Simulation summary

Formula	Symmetry	System	Functional	Density of electronic states g(E) within roughly 0.4 eV on either side of the Fermi level [states/eV per atom]
α-Ti	P63/mmc	As substituting for Ti, 1 in 36	hybrid DFT (HSE06)	0.695